DFT results

clean W(110), reaction MoCl5 → MoCl4* + Cl* at a full inhibitor layer of FC6H4NH2 (bound by FC6H4NH2 → C6H5NF* + ½ H2; 2.7 per nm²), less one molecule per cell,, surface cell area 1.48 nm² by optB88-vdW//r²SCAN+rVV10 (remark: not checked against measurements; the inhibitors move aside, over an unknown barrier) -> ΔE_TS (vs. separated reactants) -4.16 eV, barrier height measured from the adsorbed state 0.23 eV, E_TS(inhibited) − E_TS(uninhibited), each at its best site 1.83 eV, final-state energy with products adsorbed, relative to reactants at infinite separation -5.41 eV